| Crystal | Symmetry | System | Functional | Remark | Result |
|---|---|---|---|---|---|
| corundum (Al2O3) | - | complex formed by a Mg dopant on an Al site and a Si dopant on an Al site, charge +1, spin 1/2, about C1 symmetry, nucleus: Al with 6 O at 1.83 to 2.05 Å, 2.05 Å from the atom with the most spin | HSE06 hybrid DFT | the isotropic part lacks core polarization | principal ²⁷Al hyperfine value (smallest in size) -7.54 MHz; principal ²⁷Al hyperfine value (middle in size) -9.90 MHz; principal ²⁷Al hyperfine value (largest in size) -10.3 MHz |
| bare (111)-oriented aluminum surface | - | ordered monolayer of the thiol C10H5F17S (R-SH → RS* + ½ H2, R = 1H,1H,2H,2H-perfluorodecyl), 2.42 molecules per nm², 1 per cell | optB88-vdW on rev-vdW-DF2 geometries | this kind of calculation missed its lab check; such changes were mostly too negative; noisy by about 0.05 eV; a thicker slab binds a little more weakly | change in work function on coating 0.16 eV |
| GaN | P63mc | Cu_i at the ⟨c⟩ screw threading dislocation core, Burgers vector [0001], line along [0001], lowest core structure found, one defect per 10.4 Å of line | r2SCAN meta-GGA | this method missed its lab check in Si | binding energy to the dislocation (positive if they attract, Fermi level 1.02 eV above the valence band) 3.39 eV; binding energy to the dislocation (positive if they attract, Fermi level 2.25 eV above the valence band) 4.40 eV |
| the aqueous cleavage of the Si-O bond of Si(OH)3-OH by F⁻ | - | 2 further explicit waters, etchant at 1 mol/L, associative path | DLPNO-CCSD(T)/CBS//B3LYP-D4 plus ωB97M-V/SMD solvation | this method missed its lab check | Gibbs energy barrier at 25 °C (largest rise from the reactants or any minimum reached first) 64.0 kJ/mol; log10 of the Eyring rate per bond in s⁻¹ (25 °C, 1 mol/L of etchant) 1.6 |
| intermediate of the gas-phase reaction RuCp2 + Si(OCH3)(OSiH3)3 → Ru(CH3O)Cp + Si(OSiH3)3(cyclo[CHCHCHCHCH]) | - | singlet, with both the old and the new bonds; second reactant: a molecular model of a methoxy group; surface modeled: silica | PW6B95-D3(BJ)//ωB97X-D3(BJ) | not checked against measurements | enthalpy at 298 K relative to the separated reactants 204.9 kJ/mol |
| cubic Y2O3 | Ia-3 | Si on Y's site next to a vacancy of Y, charge -1, spin 1/2, on the Y site with 6 O at a mean 2.28 Å and the Y site with 6 O at a mean 2.28 Å, about C1 symmetry, nucleus: O with 2 Y at 2.19 to 2.21 Å, with the most spin | HSE06 hybrid DFT | this charge is never the stable one | principal ¹⁷O hyperfine value (smallest in size) 89.9 MHz; principal ¹⁷O hyperfine value (middle in size) 93.0 MHz; principal ¹⁷O hyperfine value (largest in size) -295 MHz; core-polarization part of the isotropic ¹⁷O hyperfine coupling 110 MHz |
| gadolinium-doped HfO2, monoclinic P21/c polymorph, 6.25% cation-site substitution, 1.56% of O sites vacant as compensation | - | clamped to the polar phase's (001) plane at +2% biaxial strain, in its own lowest orientation, one quasi-random Hf30Gd2O63 cell | r2SCAN meta-GGA | not checked against measurements | energy relative to the polar Pca21 film -80.3 meV per formula unit |
| α-cristobalite SiO2(101) slab with 4.9 single Si–OH groups per square nanometer of surface | - | reaction O-WF5* + glycol → O-WF4(OCH2CH2OH)* + HF (co-reactant's ligand exchange; following O-H* + WF6 → O-WF5* + HF; the grafted W is bonded to one O of the surface), 1.63 nm² cell | r2SCAN+rVV10 | not checked against measurements | adsorption energy before reaction (negative if bound) -1.10 eV; reaction energy (from the separated reactants to the separated products) -0.49 eV; reaction energy (from the separated reactants to the separated products, at the best site found) -0.59 eV; reaction energy (from the separated reactants to the adsorbed products, before desorption) -1.10 eV; desorption energy of the gaseous product 0.61 eV |
| α-PdCl2(110) | - | reaction Pd* + 2 Cl* + HI(g) → Pd vacancy + PdClI(g) + HCl(g) at a top Pd atom (originally bonded to 4 Cl), 1.55 nm² cell | RPBE//r2SCAN+rVV10 | r2SCAN+rVV10 missed its lab check on which materials etch; another spin state is close in energy | overall reaction energy per atom removed 1.76 eV |
| 3C-SiC | F-43m | Sc dopant on a Si site, net spin 1 μB at charge 0 and 0 μB at charge -1 | DD-r2SCAN | such values missed their lab check | emission width at 0 K (electron capture at charge 0) 0.42 eV |
| beta-Ga2O3 | C2/m | vanadium dopant on a Ga site, charge +1, spin 1/2, on the Ga site with 6 O at a mean 2.00 Å, about Cs symmetry, nucleus: Ga with 4 O at 1.82 to 1.89 Å, 3.34 Å from the atom with the most spin, mean of 2 alike | r2SCAN on HSE06 geometries | - | net spin on the atom (in its Voronoi cell) 0.000 electrons |
| polar orthorhombic HfO2 | Pca21 | N dopant on an O site, charge +2, at a 3-fold site of O, C1 symmetry | HSE06 at r2SCAN's lattice | - | bond length N-O (at the defect) 1.381 Å |